Computed values

When gamma-H$_{4}$NBr (+1.5% strain applied along the [100] axis) is calculated with PET-OMAD-S+D3(BJ) (machine-learned potential), the strain energy is 0.186 meV atom⁻¹ and the uniaxial stress σ (positive in tension) is 0.352 GPa.
When SnSi$_{3}$ (P$\bar{6}$m2, no. 187) (+1% strain applied along the [0001] axis) is calculated with mBEEF, the strain energy is 1.396 meV atom⁻¹ and the uniaxial stress σ (positive in tension) is 1.848 GPa.